First-principles data

Crystal	Space group	Case	Theory	Remark	Result
monoclinic Sc3Pd2Al2Ga2	Pm	-	DFT-HSE06	doubtful: the cell and its end members may not have kept one structure	energy of mixing from Sc3Pd2Ga4 and Sc3Pd2Al4 in the P-6 structure -19.98 meV/atom
tetragonal SrAuZnSi2(100) slab	I-4m2	thickness t = 8.5 Å	DFT (LDA)	doubtful: it includes the strain energy of another functional's geometry	surface energy 1.11 J/m2
cubic YGaF6	Fm-3m	-	DFT-PBEsol	-	volume 16.6 Å³/atom
AmOCl	P4/nmm	(100) surface, 3.9 Å film	DFT-r2SCAN	doubtful: the gap is so narrow that the bands may be crossed or inverted	computed band gap 0.14 eV
SnSi3Ge4	Fmm2	neutral Sn-on-Ge antisite (site 4 of 4), 32-atom cell, from the pure elements	DFT-PBEsol	-	formation energy 0.48 eV
hexagonal La2Ni2GeAs	P-6m2	Sr-on-La substitution, 1 out of 8	vdW-DF3-opt1	doubtful: it includes the strain energy of another functional's geometry	substitution energy 0.84 eV
monoclinic CaTiP2O8	C2/m	neutral interstitial P, supercell size: 36 atoms	r2SCAN+D3(BJ)-ATM	-	net spin moment of the cell 1 μB; largest spin moment on one atom 0.693 μB
cubic Al5S8	F-43m	P-on-S substitution (3-fold site), 1 out of 32	DFT (LDA)	doubtful: it includes the strain energy of another functional's geometry	substitution energy 0.94 eV